Calculated properties

## MgGeO3 in R32, -0.8% biaxial strain parallel to (11-20)
r²SCAN results
lattice parameter a: 4.968 Å
cell length c: 13.24 Å
density ρ: 5.066 g/cm3
mean nearest-neighbour (NN) spacing: 1.918 Å
minimum first-shell coordination distance d_min of Mg: 1.964 Å
maximum first-shell Mg–neighbour separation r_max: 2.176 Å
measured: unstrained MgGeO3 (ilmenite, R-3): density 4.97 g/cm³

## InTe-I, under 2 GPa
GGA-PBE results
lattice parameter a: 8.316 Å
cell length c: 7.122 Å
density ρ: 6.539 g/cm3
mean nearest-neighbour (NN) spacing: 3.014 Å
minimum first-shell coordination distance d_min of Te: 2.849 Å
maximum first-shell Te–neighbour separation r_max: 2.849 Å
measured: InTe (TlSe type, tetragonal, I4/mcm) at ambient pressure: a = 8.437, c = 7.139 Å; InTe (tetragonal, I4/mcm) at ambient pressure: density 6.29 g/cm³